First-principles data

| crystal | case | theory | remark | result |
|---|---|---|---|---|
| Pca2₁ HfO2 with 6.25% Cd on cation sites, compensated by vacancies on 3.12% of O sites | zero external stress, one Hf30Cd2O62 SQS supercell, one domain, index 1 for the long axis and 3 for the polar axis, pointing along P relative to fluorite | HSE06 hybrid DFT | not checked against measurements | elastic stiffness constant C11 350 GPa; elastic stiffness constant C22 381 GPa; elastic stiffness constant C33 388 GPa; elastic stiffness constant C23 129 GPa; elastic stiffness constant C13 109 GPa; elastic stiffness constant C12 136 GPa |
| wurtzite AlN doped with 27.1% Sc on the cation sites | (0001) film, εxx = εyy = -1%, single SQS cell (Al35Sc13N48), single ferroelectric domain | DFT-LDA | not checked against measurements | elastic stiffness constant C11 332 GPa; elastic stiffness constant C12 162 GPa; elastic stiffness constant C13 140 GPa; elastic stiffness constant C33 252 GPa; elastic stiffness constant C44 94 GPa |
| polar Pca2₁ phase of Hf0.5Zr0.5O2 with 18.8 cat.% Sn | zero external stress, one Hf13Zr13Sn6O64 SQS supercell, one domain, index 1 for the long axis and 3 for the polar axis, pointing along P relative to fluorite | DFT (PBEsol) | not checked against measurements | elastic stiffness constant C11 243 GPa; elastic stiffness constant C22 359 GPa; elastic stiffness constant C33 341 GPa; elastic stiffness constant C23 107 GPa; elastic stiffness constant C13 47 GPa; elastic stiffness constant C12 96 GPa |
| Pca2₁ Hf0.5Zr0.5O2 with 6.25% Lu on cation sites, compensated by vacancies on 1.56% of O sites | coherently strained (001) film, 0% biaxial, disorder represented by one Hf15Zr15Lu2O63 quasirandom cell, single ferroelectric domain, 1-axis long, 3-axis parallel to the fluorite-referenced polarization | DFT (PBEsol) | not checked against measurements | elastic stiffness constant C11 364 GPa; elastic stiffness constant C22 374 GPa; elastic stiffness constant C33 371 GPa; elastic stiffness constant C23 127 GPa; elastic stiffness constant C13 117 GPa; elastic stiffness constant C12 148 GPa |
| Pca2₁ HfO2 with 12.5% Sc on cation sites, compensated by vacancies on 3.12% of O sites | coherently strained (001) film, +2% biaxial, disorder represented by one Hf28Sc4O62 quasirandom cell, single ferroelectric domain, 1-axis long, 3-axis parallel to the fluorite-referenced polarization | r2SCAN meta-GGA | not checked against measurements | elastic stiffness constant C11 229 GPa; elastic stiffness constant C22 354 GPa; elastic stiffness constant C33 354 GPa; elastic stiffness constant C23 105 GPa; elastic stiffness constant C13 64 GPa; elastic stiffness constant C12 64 GPa |
| wurtzite Zn0.67Mg0.33O doped with 4.17% Ca on the cation sites | zero stress, single Zn30Mg16Ca2O48 SQS, monodomain state | DFT (PBEsol) | not checked against measurements | elastic stiffness constant C11 191 GPa; elastic stiffness constant C12 113 GPa; elastic stiffness constant C13 101 GPa; elastic stiffness constant C33 173 GPa; elastic stiffness constant C44 40 GPa |
| Ca-Ge co-doped wurtzite AlN with 16.7% Ca and 16.7% Ge on the cation sites | zero stress, single Al32Ca8Ge8N48 SQS, monodomain state | r2SCAN+rVV10 | not checked against measurements | elastic stiffness constant C11 303 GPa; elastic stiffness constant C12 126 GPa; elastic stiffness constant C13 101 GPa; elastic stiffness constant C33 294 GPa; elastic stiffness constant C44 87 GPa |
| wurtzite ZnO doped with 8.33% Be on the cation sites | (0001) film, εxx = εyy = 0%, single SQS cell (Zn44Be4O48), single ferroelectric domain | DFT (PBEsol) | not checked against measurements | elastic stiffness constant C11 212 GPa; elastic stiffness constant C12 124 GPa; elastic stiffness constant C13 110 GPa; elastic stiffness constant C33 227 GPa; elastic stiffness constant C44 40 GPa |